{"formula": "hydroxylated monoclinic ZrO2(-111), with 4.5 bridging OH per nm²", "case": "band of the antisymmetric Hf-O stretch of O bonded to Hf and Zr (mixed with the Zr-O stretch of O bonded to Hf and Zr; antisymmetric Zr-O stretch of O bonded to Hf and three Zr; 2 modes per cell) at the reacting site after the step O-H* + O-HfCl3* → (O)2HfCl2* + HCl (earlier: HfCl4 binds at O-H and loses Cl as HCl), 1.3 nm² cell", "xc": "GGA-PBEsol", "remark": "not checked against measurements; the product may have lower forms; less sure, as it couples to atoms that were held; rough, from few k-points", "infrared intensity (per cell, summed over both in-plane directions) [km/mol]": 920}
{"formula": "hydroxylated m-HfO2(-111) (2.3 terminal OH and 2.3 μ-OH per nm²)", "case": "band of the O-H stretch of hydrogen-bonded OH bonded to two Hf (the 2nd highest in wavenumber of 3 such; one mode per cell) at the reacting site after the step O-H* + TiCl4 → O-TiCl3* + HCl, 1.3 nm² cell", "xc": "GGA-PBEsol", "remark": "not checked against measurements; the product may have lower forms", "infrared intensity (per cell, field normal to the surface) [km/mol]": 20}
{"formula": "α-cristobalite SiO2(101) with a single-silanol density of 4.9 nm⁻²", "case": "band of the Si-O stretch of O bonded to Si and W (mixed with the W-O stretch of O bonded to Si and W; one mode per cell) at the reacting site after the step O-SiMe3* + WF6 → O-WF5* + SiMe3F (earlier: SiMe3(NMe2) binds at O-H and loses NMe2 as HNMe2), 1.6 nm² cell", "xc": "rev-vdW-DF2", "remark": "not checked against measurements; the product may have lower forms", "infrared intensity (per cell, field normal to the surface) [km/mol]": 560}
{"formula": "GaN(10-10), with one NH2 on each top Ga and one H on each top N", "case": "band of the symmetric N-H stretch of weakly hydrogen-bonded NH2 bonded to Ga (one mode per cell) at the reacting site after the step N-H* + HfCl4 → N-HfCl3* + HCl, 1.0 nm² cell", "xc": "GGA-PBEsol", "remark": "not checked against measurements; the product may have lower forms", "infrared intensity (per cell, field normal to the surface) [km/mol]": 8.0}
{"formula": "bare Ru(0001)", "case": "band of the W-F stretch of F bonded to W (one mode per cell) at the reacting site after the step WF6 → WF5* + F*, 1.0 nm² cell", "xc": "rev-vdW-DF2", "remark": "not checked against measurements; the product may have lower forms", "infrared intensity (per cell, field normal to the surface) [km/mol]": 49}
{"formula": "amorphous InGaZnO4 with 6.9 OH per nm²", "case": "band of the symmetric Si-Cl stretch of Cl bonded to Si (mixed with the Si-Si stretch of Si bonded to three Cl and Si; the highest in wavenumber of 3 such; one mode per cell) at the reacting site before the step O-H* + O-Si(SiCl3)Cl2* → (O)2Si(SiCl3)Cl* + HCl (earlier: Si2Cl6 binds at O-H and loses Cl as HCl; SiCl3 = trichlorosilyl), 1.2 nm² cell", "xc": "rev-vdW-DF2", "remark": "not checked against measurements; one small patch, and a learned potential made the glass", "infrared intensity (per cell, field normal to the surface) [km/mol]": 3.7}
{"formula": "Si(111), with one OH on each top Si atom", "case": "band of the Si-O stretch of OH bonded to Si (mixed with the bend of OH bonded to Si; motion of the slab's own bonds; 5 modes per cell) at the reacting site after the step O-H* + HfCl4 → O-HfCl3* + HCl, 1.2 nm² cell", "xc": "rev-vdW-DF2", "remark": "not checked against measurements; an idealized termination; the product may have lower forms", "infrared intensity (per cell, field normal to the surface) [km/mol]": 110}
{"formula": "bare β-Ga2O3(010)", "case": "band of the symmetric N-C stretch of CH3 bonded to N (one mode per cell) at the reacting site after the step SiMe3(NMe2) → SiMe3* + NMe2*, 1.4 nm² cell", "xc": "GGA-PBEsol", "remark": "not checked against measurements; the product may have lower forms", "infrared intensity (per cell, field normal to the surface) [km/mol]": 27}
{"formula": "uncovered (110) face of molybdenum", "case": "band of the symmetric C-H stretch of CH3 bonded to Si (one mode per cell) at the reacting site before the step F* + SiMe3* → SiMe3F (earlier: SiMe3F dissociates at its bond to F), 1.1 nm² cell", "xc": "r²SCAN+rVV10", "remark": "not checked against measurements", "infrared intensity (per cell, field normal to the surface) [km/mol]": 8.6}
{"formula": "uncovered (111) face of iridium", "case": "band of the antisymmetric C-H stretch of CH3 bonded to N (the highest in wavenumber of 3 such; 2 modes per cell) at the reacting site after the step Ti(NMe2)4 → Ti(NMe2)3* + NMe2*, 1.0 nm² cell", "xc": "GGA-PBEsol", "remark": "not checked against measurements; the product may have lower forms", "infrared intensity (per cell, field normal to the surface) [km/mol]": 0.4}
{"formula": "clean Si0.5Ge0.5(001)-2×1", "case": "band of the bend of SiH bonded to two Ge and Si (2 modes per cell) at the reacting site after the step SiH2Cl2(g) → SiHCl2* + H* (at the two atoms of one dimer (bare Si and bare Si)), 2.5 nm² cell", "xc": "rev-vdW-DF2", "remark": "not checked against measurements; the product may have lower forms", "infrared intensity (per cell, field normal to the surface) [km/mol]": 0.8}
{"formula": "bare (001) surface of monoclinic WO3", "case": "band of the antisymmetric Hf-Cl stretch of Cl bonded to Hf (one mode per cell) at the reacting site after the step HfCl4 → HfCl3* + Cl*, 1.1 nm² cell", "xc": "rev-vdW-DF2", "remark": "not checked against measurements; the product may have lower forms", "infrared intensity (per cell, field normal to the surface) [km/mol]": 11}
{"formula": "β-Si3N4(0001) surface terminated with 6.0 NH2 and 6.0 NH per nm²", "case": "band of the bend of NH bonded to two Si (the lower in wavenumber of 2 such; 2 modes per cell) at the reacting site before the step N-H* + MoF6 → N-MoF5* + HF, 1.5 nm² cell", "xc": "rev-vdW-DF2", "remark": "not checked against measurements; other bonds also changed, which the equation doesn't show", "infrared intensity (per cell, field normal to the surface) [km/mol]": 0.3}
{"formula": "hydroxylated (0001) surface of α-Al2O3 at a bridging OH coverage of 15.3 nm⁻²", "case": "band of the C-C stretch of CH3 bonded to C (mixed with the rock of CH3 bonded to C; one mode per cell) at the reacting site after the step O-H* + Ru(EtCp)2 → O-Ru(EtCp)* + EtCpH, 1.4 nm² cell", "xc": "rev-vdW-DF2", "remark": "not checked against measurements; the product may have lower forms", "infrared intensity (per cell, field normal to the surface) [km/mol]": 0.0}
{"formula": "hydroxylated (0001) surface of wurtzite ZnO with 5.6 bridging OH groups per nm²", "case": "band of the Zn-O stretch of O bonded to Mo and Zn (2 modes per cell) at the reacting site after the step O-H* + MoO2Cl2 → O-MoO2Cl* + HCl, 1.1 nm² cell", "xc": "GGA-PBEsol", "remark": "not checked against measurements; the slab has an unscreened polarization field; the product may have lower forms", "infrared intensity (per cell, field normal to the surface) [km/mol]": 14}
{"formula": "uncovered (110) face of tungsten", "case": "band of the bend of CH bonded to two C and Ru (mixed with the C-C stretch of CH bonded to two C and Ru; the 3rd highest in wavenumber of 6 such; 2 modes per cell) at the reacting site after the step RuCp2 → Ru(C5H5)* + C5H5*, 1.1 nm² cell", "xc": "GGA-PBEsol", "remark": "not checked against measurements; the product may have lower forms", "infrared intensity (per cell, field normal to the surface) [km/mol]": 0.3}